Simulation summary

r2SCAN+rVV10+SOC gives Cd4Zn3S6Se (R3m) a calculated direct gap Eg,dir of 1.032 eV.
HSE06 hybrid DFT predicts that TiNiCoAl (F-43m) (remark: doubtful: a missing or small moment may come from starting with too little spin, or none) has an atomic volume of 12.2 Å^3/atom.
WC predicts that antifluorite lithium sulfide (Fm-3m, #225) has a calculated direct gap Eg,dir of 4.054 eV.
r2SCAN+rVV10 predicts that TiCo7 (Fm-3m) (remark: doubtful) has a total magnetic moment per atom of 1.31 μ_B/atom.
DFT (PBEsol) gives trigonal thallium magnesium gallium chloride TlMgGaCl6 (P312, #149) (fixed TlMgInCl6 cell) (remark: without LO-TO splitting) a highest optical phonon frequency at Γ of 282 1/cm.
r2SCAN meta-GGA gives triclinic GaInAg2SeTe3 (P1, #1) a ΔHf of -0.39 eV per atom.
DFT (PBEsol) gives Mo6RhAg (Pm-3) a Poisson's ratio νH in the Hill approximation of 0.391, an aggregate compressional wave velocity VP of 5.669 km/s, a transverse acoustic velocity vT in polycrystalline form of 2.401 km/s and a Debye temperature from elastic constants of 326.2 K.
DFT (PBEsol) gives tetragonal aluminum indium oxide AlInO2 (I4mm, #107) an electron effective mass m* of 0.26 mₑ.